Simulation summary

r²SCAN predicts that S migration by the vacancy mechanism in rutile GeO2 in P42/mnm (path: the lowest for long-range travel, on O's site, paired with a vacancy of O, charge 0) (remark: a rival form or path lies close; not checked against measurements) has a migration barrier at a hydrostatic volume change of -1.5% of 3.936 eV, a migration barrier at a hydrostatic volume change of +1.5% of 3.271 eV, a migration barrier at -2% biaxial strain in the (001) plane of 4.128 eV, a migration barrier at +2% biaxial strain in the (001) plane of 3.078 eV, a migration barrier at -1% strain under uniaxial stress along [100] in the most favourable orientation of 3.674 eV and a migration barrier at +1% strain under uniaxial stress along [100] in the most favourable orientation of 3.526 eV. r²SCAN gives Ni migration by the interstitial mechanism in wurtzite ZnO in P63mc (path: the lowest for long-range travel within one plane, charge +2) (remark: a rival form or path lies close; the supercell may bias an open shell's anisotropy; not checked against measurements) a migration barrier at a hydrostatic volume change of -1.5% of 1.231 eV, a migration barrier at a hydrostatic volume change of +1.5% of 1.062 eV, a migration barrier at -2% biaxial strain in the (001) plane of 1.219 eV, a migration barrier at +2% biaxial strain in the (001) plane of 1.057 eV, a migration barrier at -1% strain under uniaxial stress along [100] in the most favourable orientation of 1.137 eV and a migration barrier at +1% strain under uniaxial stress along [100] in the most favourable orientation of 1.123 eV.